First-principles data

We ran DFT (r2SCAN) on oxygen-vacancy–hydrogen complex near the interface of an amorphous Al₂O₃ film on amorphous In₃GaZn₂O₈ (1.3 Å into the amorphous Al2O3 from interface 1) (remark: one site in one model; a nearby site is lower; a lower state of another sort isn't counted; a lower structure may be missing; the passivant doesn't stay bonded at the defect; binding against interstitial H probably comes from the glass's unlike sites, not an attraction; includes a wider rearrangement of the stack; its depth differs with its charge; not checked against measurements) and found that its binding energy versus interstitial H 5.8 Å into amorphous Al₂O₃, positive if bound, E_F at the center of the a-In₃GaZn₂O₈ band gap is 1.23 eV.